DFT (PBEsol) predicts that Al2PtTa (Pmc21, no. 26) has a computed band-gap energy of 0.00 eV.

DFT (PBE) predicts that a (110) slab of CoFe2 (Cmme, no. 67) (4.6 Å slab) has a computed band-gap energy of 0.00 eV.

HSE06@PBE predicts that a (100) slab of HgCd2Mg2TeSe4 (C2, no. 5) (4.8 Å slab) has a computed band-gap energy of 2.10 eV.

HSE06@PBE predicts that Zn6SeSTe4 (C222, no. 21) has a computed band-gap energy of 1.77 eV.

PBE0@PBE predicts that ZnMg3SSeTe2 (Pm, no. 6) has a computed band-gap energy of 2.88 eV.

rVV10 gives a (0001) slab of Zr2HfS6 (P-3m1, no. 164) (8.7 Å slab) a computed band-gap energy of 0.73 eV.

HSE06@PBE predicts that a (110) slab of R-Nb2O5 (C2/m, no. 12) (7.3 Å slab) has a computed band-gap energy of 4.59 eV. Experiment gives bulk Nb2O5 (amorphous) a band gap of 3.4 eV.

HSE06@PBE gives a (110) slab of WBaO4 (I41/amd, no. 141) (11.3 Å slab) a computed band-gap energy of 6.02 eV.